{"compound": "PtPdNi2Si4", "space_group": "Pm", "system": "+0.75% uniaxial strain along [010]", "method": "GGA-PBEsol", "lattice constant a [Å]": 5.334, "lattice constant b [Å]": 3.443, "lattice constant c [Å]": 5.776, "density [g/cm³]": 8.316, "mean distance to the nearest neighbour [Å]": 2.320, "shortest distance from Si to its first shell of neighbours [Å]": 2.296}
{"compound": "MoReS4", "space_group": "P-6m2", "system": "at 4 GPa", "method": "PBE+D3(BJ)", "lattice constant a [Å]": 3.095, "lattice constant c [Å]": 11.56, "density [g/cm³]": 7.104, "mean distance to the nearest neighbour [Å]": 2.387, "shortest distance from Re to its first shell of neighbours [Å]": 2.389, "longest distance from Re to its first shell of neighbours [Å]": 2.389}